KZnScCl₆ (#163) by r2SCAN+rVV10 shifted to the HSE06 gap => refractive index at 589 nm (E ⊥ c) 1.77, nc(589 nm) 1.74
SrRhAg (#74) by DFT (r2SCAN) => colour parameter L* 79, a* -2, b* value 3, metric chroma C*ab 4
Ag3SI (R3) by DFT (r2SCAN) => elastic modulus c11 68.7 GPa, elastic modulus c12 43.4 GPa, elastic modulus c13 36.6 GPa, elastic modulus c33 58.8 GPa, elastic modulus c44 8.6 GPa, elastic modulus c14 0.5 GPa
La₃Y₂Co₂ (#12) by DFT (r2SCAN) (remark: metallic, and in good metals electrons carry most of the heat) => B/G ratio 1.98, P-wave velocity VP 3.17 km s⁻¹, transverse speed of sound 1.74 km s⁻¹, average speed of sound 1.94 km s⁻¹, characteristic Debye temperature Θ 190 K, minimum lattice thermal conductivity 0.40 W/m·K
Pr₅Bi₃ (#193) by r2SCAN+rVV10 => reflectivity (450 nm) 44 %, reflectivity (550 nm) 37 %, reflectivity (633 nm) 40 %, reflectivity (650 nm) 42 %
AgZn8 (C2/m) by DFT (r2SCAN) => imaginary dielectric function ε2 (interband only) at 3 eV 14, imaginary dielectric function ε2 (interband only) at 5 eV 1.9
CaIrGe (#62) by DFT (r2SCAN) => enthalpy of formation -0.73 eV per atom
La8Zn2Ge (C2/m) by DFT (r2SCAN) => Ge 4s electron count per atom (filled states) 1.4, band center ε_4s − EF of occupied Ge states -8.15 eV, Ge 4p electron count per atom (filled states) 2.8, band center ε_4p − EF of occupied Ge states -2.10 eV
C₂₄H₂₆Cl₁₄N₄Si (#12) by r2SCAN+rVV10 => principal component of the electric field gradient at the silicon site -12.5 ×10²¹ V/m², quadrupole asymmetry parameter for silicon 0.02
Zr₃InB (#221) by DFT (r2SCAN) => principal component of the electric field gradient at the zirconium site -24.9 ×10²¹ V/m², quadrupole asymmetry parameter for zirconium 0.00, abs(CQ) for Zr 106 MHz, maximum zirconium nuclear quadrupole resonance (NQR) frequency 31.8 MHz, principal component of the electric field gradient at the indium site 0.00 ×10²¹ V/m², principal component of the electric field gradient at the boron site 0.00 ×10²¹ V/m²
CeRhGe₃ (#107) by DFT (r2SCAN) => cell volume per atom 19.5 Å³ per atom
SrCoRhO₆ (#1) by r2SCAN+U => elastic modulus c45 0.0 GPa, elastic modulus c46 -17.1 GPa, elastic modulus c56 -0.1 GPa
BaSn₃I₈ (#166) by r2SCAN+rVV10 => enthalpy of formation -0.88 eV per atom
Zr5Ga2C3 (R-3m) by DFT (r2SCAN) => mean Bader charge on zirconium atoms 1.73 e, mean Bader charge on gallium atoms -1.10 e, mean Bader charge on carbon atoms -2.15 e
Cs₂Yb₂AsP (#99) by hybrid DFT (HSE06) => calculated VBM–CBM gap 1.39 eV
VPO4 (P63mc) by r2SCAN+U => calculated VBM–CBM gap 2.17 eV